Computed values

formula & system & method & remark & quadrupole coupling C_Q of ¹⁷O [MHz] \\
\hline
amorphous InGaZnO4 (cooled at 3 K/ps) & O atom (bonded to 2 In, 1 Ga and 1 Zn; 3.03 Å from the defect) at an O vacancy holding two H (charge +2; as one H on metal and a hydroxyl; the missing O was bonded to 2 In and 1 Ga; nearest metals Ga at 1.9 Å, In at 2.0 Å, In at 2.3 Å, Ga at 3.3 Å and Zn at 3.6 Å) & HSE06 on r2SCAN geometries & such values missed their lab check; a learned potential made the glass; the sign means little, as η is near 1 & -2.64 \\